compound, symmetry, case, theory, result
hexagonal Y₂O₂S, -, -, optB86b-vdW, energy of formation -3.4 eV per atom
Al₄ZrC₄, P3̄m1, -, r2SCAN meta-GGA, theoretical band gap 0.0 eV
Mo₆Ta, I4/mmm, -, r2SCAN meta-GGA, elongation of the equilibrium shape 1.02; flatness of the equilibrium shape 1; share of the equilibrium shape on its main form of face 31 %; mean surface energy of the equilibrium shape 3.15 J/m²; formation energy of a 5 nm particle 0.306 eV per atom; sphericity of the equilibrium shape 0.97
Al₂Ga₃Ti₃, Pmmm, -, r2SCAN meta-GGA, net moment 0.0 μB per atom
Ni₆La₃Si₂, Im3̄m, (110) surface, RPBE, adsorption energy of N by RPBE -1.65 eV
K₃BP₂, C2/c, -, "derived from HSE06, and from the study of doping limits (r2SCAN+rVV10, against HSE06's band edges)", span between the two doping limits 2.56 eV
TlPt₈Ba₃, R3m, (101̄1) surface, r2SCAN meta-GGA, surface energy 1.0 J/m²
ordered HgSe₀.₅S₀.₅, P3₁21, -, r2SCAN+rVV10, energy of formation -0.2 eV per atom
Ti₆ON₂, P4₂/mnm, (112) surface, r2SCAN meta-GGA, surface energy 2.5 J/m²
HfNbN, P4/nmm, -, r2SCAN meta-GGA, volume 14 Å³ per atom
CeB₁₂, Fm3̄m, (211) surface, r2SCAN meta-GGA, surface energy 2.8 J/m²
ReNbTa₂, Fm3̄m, (111) surface, r2SCAN meta-GGA, work function 3.7 eV